PdCu in R-3m was studied in rSCAN, where its density of states within about 0.4 eV of the Fermi energy equals 1.022 states/eV per atom.

Within BEEF-vdW, MgAl2B6 in R-3m is found to have a density of states within about 0.4 eV of the Fermi energy of 0.104 states/eV per atom and a mixing enthalpy with respect to P6/mmm AlB2 and P6/mmm MgB2 of -32.59 meV/atom.

Rh3Cu6InSn2 in C2/m (+3% shear strain between [010] and [100]) was studied in optB86b-vdW, where its density of states within about 0.4 eV of the Fermi energy equals 0.380 states/eV per atom.

Within AM05+U, LuOs2Si2 in I4/mmm is found to have a density of states within about 0.4 eV of the Fermi energy of 0.578 states/eV per atom.

Y4ZrScZn6 in C2/m was studied in HSE06, where its density of states within about 0.4 eV of the Fermi energy equals 0.646 states/eV per atom.

Within LDA (VWN), Ti4Zn in I4/mmm is found to have a density of states within about 0.4 eV of the Fermi energy of 1.296 states/eV per atom.

Within PBEsol, MgZrRh in P4/nmm is found to have a density of states within about 0.4 eV of the Fermi energy of 0.590 states/eV per atom.

Within PBEsol, Pt3CdAg in P2/m is found to have a density of states within about 0.4 eV of the Fermi energy of 0.586 states/eV per atom, a G_Hill of 61.93 GPa, a Young's modulus (Voigt–Reuss–Hill average) of 168.8 GPa, a maximum phonon frequency at Γ (simulation cell) of 206.8 cm⁻¹, a mixing enthalpy with respect to R-3m Pt3Ag2 and R-3m Pt3Cd2 of -40.86 meV/atom and a polycrystalline Poisson's ratio ν (Hill average) of 0.363.